Simulation summary

crystal; symmetry; system; theory; band gap by G0W0 from r2SCAN with spin-orbit coupling [eV]; splitting of the conduction edge between the spins by G0W0 from r2SCAN with spin-orbit coupling [eV]; margin from the conduction edge up to the lowest empty d level by G0W0 from r2SCAN with spin-orbit coupling [eV]
V2SiO4; Fd-3m; start: r²SCAN; spin-polarised G₀W₀@r2SCAN (with PBEsol+U's spin-orbit coupling added); 2.38; 0.00; 0.00
KMn₄F₁₂ (potassium manganese fluoride); R-3; start: r²SCAN; spin-polarised G₀W₀@r2SCAN (with PBEsol+U's spin-orbit coupling added); 1.48; 2.20; 0.00
perovskite VKF₃; Pm-3m; start: r²SCAN; spin-polarised G₀W₀@r2SCAN (with PBEsol+U's spin-orbit coupling added); 4.84; 0.00; 2.03
BaMgFe₄O₈ (barium magnesium iron oxide); P-31m; start: r²SCAN; spin-polarised G₀W₀@r2SCAN (with r2SCAN+U's spin-orbit coupling added); 4.17; 0.00; 0.00